Ru (P63/mmc), cleavage through a sheet of Pd on Ru sites in the (0001) plane, 3.95 Pd per nm² or 1 per 4 primitive cells of the plane, neutral cell, cut between atomic planes 2.13 Å apart; PBEsol on rescaled r2SCAN geometries (remark: not checked against measurements); W_sep(with Pd) − W_sep(pure) per Pd atom for rigid cleavage -0.94 eV; ideal cleavage strength (rigid separation, estimated at the opening where the r2SCAN stress peaks) 39.0 GPa; relative change in cohesive strength vs. the pure crystal (estimated at the r2SCAN peak-stress separation) -7.4 %
AlH(CH3)2* dissociation to AlH(CH3)* and CH3* on the Al-terminated Al3Ti(110) surface at a precoverage of 8.6 Br nm⁻², 1.4 nm² surface supercell; harmonic transition-state theory on rev-vdW-DF2 (remark: this method missed its lab check on clean surfaces' barriers; the layer has a lower arrangement that the search missed; the barrier may be far too high, as the path may not begin at the reactant's lowest pose; the surface itself rearranges; counts from the reactant's rearranged layer; may include a further rebuilding of the surface; only an estimate, as no saddle converged); log10 of the reactive sticking coefficient at 300 °C, neglecting site blocking by the layer -12.0
monoclinic hafnium oxide (P2_1/c, No. 14), complex formed by Hf-site Ca and Hf-site W, charge -1, spin 1/2, about C1 symmetry, nucleus: Hf with 7 O at 2.04 to 2.23 Å, 3.41 Å from the atom with the most spin; DD-PBE0 on HSE06 geometries; spin density integrated over the atom's Voronoi cell 0.006 electrons
reaction Ti(CH3NCH2)(N(CH3)2)2(Cp)* → Ti(N(CH3)2)2(Cp)* + CH3NCH2* on Si/Ti-terminated C54-TiSi2(131) (axes a < b < c); r2SCAN+rVV10//rev-vdW-DF2 (remark: this method puts whole depositions too far uphill; a bond is so stretched that an adsorbate may be little more than its pieces); reaction energy E_rxn, non-interacting separate adsorbates -1.89 eV
hydroxylated wurtzite ZnO(10-10), with 3.0 terminal OH, 3.0 bridging OH and 3.0 H2O per nm², C atom (in C9H24HfN3; bonded to 3 H and N; 2.5 Å above the adsorbate-free surface's top heavy atom) of the adsorbed product of the step O-H* + Hf(NEtMe)4 → O-Hf(NEtMe)3* + HNEtMe, coverage 0.75 per nm²; HSE06 ΔSCF on r2SCAN+rVV10 geometries (remark: its lab check passed, but had no case like this; the product may have lower forms); binding energy E_b of the carbon 1s level with respect to the vacuum level of the surface without adsorbates (calibrated to one measured line) 290.26 eV
Mo substituting for Si at the (211) twin boundary in C11b WSi2, substituting for Si 1.9 Å from the boundary plane, one solute atom per 0.85 nm²; r2SCAN meta-GGA (remark: not checked against measurements); segregation energy E_seg (zero: solute substituting in bulk WSi2, negative: bound) -1.55 eV
zinc-blende GaP (F-43m), vacancy of P next to interstitial H, charge -1, spin 1/2, about Cs symmetry, nucleus: P with 4 Ga at 2.35 to 2.42 Å, 5.78 Å from the atom with the most spin, mean of 2 alike; HSE06 hybrid DFT; spin density integrated over the atom's Voronoi cell 0.027 electrons; net s-electron spin within the atom's projector augmented-wave sphere 0.004 electrons; p-projected spin magnetization within the atom's PAW sphere 0.014 electrons
isolated Bi adatom at the A step of stepped Ti(0001) (square microfacet); transition-state theory on RPBE with PBEsol's prefactor (remark: the same calculation in r2SCAN+rVV10 missed its lab check on barriers); hopping rate per path for step descent at 25 °C 0.0029 s⁻¹; hopping rate per path for step descent at 100 °C 2.7 s⁻¹; hopping rate per path for step descent at 250 °C 6500 s⁻¹; hopping rate per path for step descent at 400 °C 490000 s⁻¹